{"formula": "Sc4Ir2CoNi", "sg": "No. 166", "case": "1:1 superlattice", "xc": "mBEEF", "density of states within about 0.4 eV of the Fermi energy [states/eV per atom]": 0.515}
{"formula": "nickel monocarbide", "sg": "No. 63", "xc": "r2SCAN", "density of states within about 0.4 eV of the Fermi energy [states/eV per atom]": 0.525}
{"formula": "NbWIr6", "sg": "No. 187", "case": "1:1 superlattice", "xc": "mTASK", "density of states within about 0.4 eV of the Fermi energy [states/eV per atom]": 0.423}
{"formula": "L12 SnNi3", "sg": "No. 221", "xc": "MS-PBEl", "density of states within about 0.4 eV of the Fermi energy [states/eV per atom]": 0.733}
{"formula": "W3Au", "sg": "No. 223", "xc": "LDA", "density of states within about 0.4 eV of the Fermi energy [states/eV per atom]": 0.692}
{"formula": "Ba2PtCu", "sg": "R3m", "xc": "rVV10", "density of states within about 0.4 eV of the Fermi energy [states/eV per atom]": 0.742}
{"formula": "CaCoRuSiGe", "sg": "No. 99", "case": "1:1 superlattice", "xc": "SCAN", "density of states within about 0.4 eV of the Fermi energy [states/eV per atom]": 0.603}
{"formula": "Rh5Pb", "sg": "Cmmm", "xc": "BEEF-vdW", "density of states within about 0.4 eV of the Fermi energy [states/eV per atom]": 1.341}
{"formula": "ZrNbC", "sg": "No. 156", "case": "3:3 superlattice", "xc": "LDA", "density of states within about 0.4 eV of the Fermi energy [states/eV per atom]": 0.793}
{"formula": "HfVSe4", "sg": "P-3m1", "case": "1 + 1 superlattice", "xc": "MGGAC", "density of states within about 0.4 eV of the Fermi energy [states/eV per atom]": 0.344, "electron spin polarization in an energy window around EF [%]": 71.78, "largest atomic spin magnetic moment [μ_B]": 1.510}
{"formula": "BaSrAg4Al2", "sg": "No. 38", "case": "1:1 superlattice", "xc": "mBEEF", "density of states within about 0.4 eV of the Fermi energy [states/eV per atom]": 0.541}
{"formula": "Cu3AsS4", "sg": "No. 215", "xc": "optB88-vdW", "density of states within about 0.4 eV of the Fermi energy [states/eV per atom]": 0.378}
{"formula": "Ir3PtNi2", "sg": "No. 156", "xc": "TASK", "density of states within about 0.4 eV of the Fermi energy [states/eV per atom]": 1.254, "electron spin polarization in an energy window around EF [%]": -32.30, "largest atomic spin magnetic moment [μ_B]": 0.924}
{"formula": "Zr8NiPtGa2", "sg": "No. 89", "xc": "r2SCAN", "density of states within about 0.4 eV of the Fermi energy [states/eV per atom]": 1.137}
{"formula": "TiNi2SiGe", "sg": "No. 123", "case": "2:2 superlattice", "xc": "PBEsol", "density of states within about 0.4 eV of the Fermi energy [states/eV per atom]": 0.722}
{"formula": "Co3Ru3Al5Ge", "sg": "No. 35", "case": "1:1 superlattice", "xc": "WC", "density of states within about 0.4 eV of the Fermi energy [states/eV per atom]": 0.533}